With transition-state theory on PBEsol, we obtain for an isolated Rh adatom at an Ag-alloyed A-type step edge on Rh(111) (Ag in alternate edge sites) (remark: the same calculation in r2SCAN+rVV10 missed its lab check on barriers; the adatom is metastable, as it's lower once it enters or rearranges the surface; the added element's arrangement is assumed) a terrace hopping rate per path at 25 °C of 7.8e+08 s⁻¹, a terrace hopping rate per path at 100 °C of 3.9e+09 s⁻¹, a terrace hopping rate per path at 250 °C of 2.5e+10 s⁻¹ and a terrace hopping rate per path at 400 °C of 6.9e+10 s⁻¹.
Calculations on a single Mo adatom at a close-packed step of Mo(110) with transition-state theory on r²SCAN+rVV10 (remark: this method missed its lab check on barriers; the slab's magnetism may be an artefact) yield a terrace hopping rate per path at 25 °C of 47 s⁻¹, a terrace hopping rate per path at 100 °C of 6400 s⁻¹, a terrace hopping rate per path at 250 °C of 1.7e+06 s⁻¹ and a terrace hopping rate per path at 400 °C of 3.9e+07 s⁻¹.
Calculations on a single Ru adatom at an A step (with a square microfacet), with Sn in every third site of its edge, of Ru(0001) with transition-state theory on PBEsol (remark: the same calculation in r2SCAN+rVV10 missed its lab check on barriers; the adatom is metastable, as it's lower once it enters or rearranges the surface; functionals disagree on its spin; the added element's arrangement is assumed) yield a terrace hopping rate per path at 25 °C of 0.074 s⁻¹, a terrace hopping rate per path at 100 °C of 41 s⁻¹, a terrace hopping rate per path at 250 °C of 55000 s⁻¹ and a terrace hopping rate per path at 400 °C of 3e+06 s⁻¹.
With transition-state theory on r²SCAN+rVV10, we obtain for a single Mo adatom at an A step (with a square microfacet) of Ir(111) (remark: this method missed its lab check on barriers) a terrace hopping rate per path at 25 °C of 460 s⁻¹, a terrace hopping rate per path at 100 °C of 45000 s⁻¹, a terrace hopping rate per path at 250 °C of 8.4e+06 s⁻¹ and a terrace hopping rate per path at 400 °C of 1.5e+08 s⁻¹.
With transition-state theory on RPBE with r²SCAN+rVV10's prefactor, we obtain for a lone Mo adatom at a step of Cu(100) whose edge runs along a close-packed row (remark: the same calculation in r2SCAN+rVV10 missed its lab check on barriers; the adatom is metastable, as it's lower once it enters or rearranges the surface) a terrace hopping rate per path at 25 °C of 54000 s⁻¹, a terrace hopping rate per path at 100 °C of 1.9e+06 s⁻¹, a terrace hopping rate per path at 250 °C of 1.1e+08 s⁻¹ and a terrace hopping rate per path at 400 °C of 1e+09 s⁻¹.
Calculations on a single Ru adatom at a close-packed step of fcc Co(100) with transition-state theory on RPBE (remark: the same calculation in r2SCAN+rVV10 missed its lab check on barriers; the adatom is metastable, as it's lower once it enters or rearranges the surface) yield a terrace hopping rate per path at 25 °C of 0.15 s⁻¹, a terrace hopping rate per path at 100 °C of 69 s⁻¹, a terrace hopping rate per path at 250 °C of 75000 s⁻¹ and a terrace hopping rate per path at 400 °C of 3.6e+06 s⁻¹.